DFT results

Within r2SCAN-D4/SMD//B3LYP-D4, the cleavage of the Ta–O bond by aqueous F⁻ in the TaO(OH)₂-OTaO(OH)₂ cluster model of Ta₂O₅ (2 additional explicit waters, etchant concentration 1 mol/L, via initial coordination of the entering group to the metal) (remark: this method missed its lab check; includes the metal's uptake of water; the metal may hold too few waters; forms with a further bridge, which can be much lower, were left out) is found to have a ΔG(separated reactants → reactant complex) at 25 °C of -62.0 kJ mol⁻¹, a first transition-state free energy referenced to the reactants at infinite separation (tantalum–fluorine bond formation, 25 °C) of -46.7 kJ mol⁻¹, a G(intermediate) − G(separated reactants) at 25 °C (bond intact, new non-aqua ligand on the metal) of -96.4 kJ mol⁻¹ and a G(product complex) − G(separated reactants) at 25 °C of -57.3 kJ mol⁻¹.

Within PBE0-D3(BJ)/SMD//B3LYP-D4, aqueous-phase scission of the indium–phosphorus bond in In(OH)₂(H₂O)-PH₂ (a molecular model for InP) by the OH⁻ ion (no further explicit waters, etchant at 1 mol/L, hydrolysis) (remark: this method missed its lab check; includes the metal's uptake of water; the metal may hold too few waters; with so few waters the separated reactants lie too high, so the etchant seems too reactive) is found to have a ΔG(separated reactants → reactant complex) at 25 °C of -78.8 kJ mol⁻¹, a relative Gibbs free energy of TS1 (In-O bond making, In-P bond breaking, 25 °C, separated reactants = 0) of 25.4 kJ mol⁻¹, a Gibbs energy of the intermediate relative to the separated reactants, with the bond broken and no new group other than water on the metal, 25 °C of 18.9 kJ mol⁻¹ and a G(product complex) − G(separated reactants) at 25 °C of -38.9 kJ mol⁻¹.